Computed values

Within DFT-HSE06, Y2Ni2Te (space group P-6m2) is found to have a C33 of 127.5 GPa, a C44 of 12.94 GPa, an isotropic Poisson ratio (VRH) of 0.388, an aggregate compressional wave velocity VP of 4.069 km s⁻¹, a shear sound speed (polycrystalline) of 1.740 km s⁻¹ and a Debye temperature ΘD from the average sound velocity of 208.2 K.
RbAuSeSO8 (space group P1) was studied in DFT-PBEsol, where its V/N equals 16 Å³/atom.
Within DFT (LDA), LiCuSc2S4 (space group I-42m) is found to have a formation energy from the elements of -1.5 eV atom⁻¹.
Within rSCAN, MgHfRuCu (space group F-43m) is found to have a formation energy from the elements of -0.3 eV atom⁻¹.